Simulation summary

formula & symmetry & system & theory & calculated band gap E$_g$ [eV] \\
\hline
Nb2SSeTe2 & P3m1 & ordering with P3m1 symmetry, 10% of pairs unlike & rVV10 & 0.00 \\
Zr6GeSb2 & P-62m & P-62m order with 42% unlike pairs & DFT (r2SCAN) & 0.00 \\
K5AgO2Te & P4/mmm & - & hybrid DFT (HSE06) & 2.68 \\
Y2VCo2 & Immm & - & BEEF-vdW & 0.00 \\
C5FeO5 & C2/c & +2% biaxial strain in the (001) plane, other dimensions held & GW (G0W0 from r2SCAN) & 6.44 \\
SnAu$_4$GeSb$_2$ & P2/m, no. 10 & - & mBEEF & 0.00 \\
Ir$_3$Pd$_3$Ta$_2$Mg$_4$ & P4/mmm, no. 123 & - & optPBE-vdW & 0.00 \\
NbTaS & P4mm, no. 99 & - & rVV10 & 0.00 \\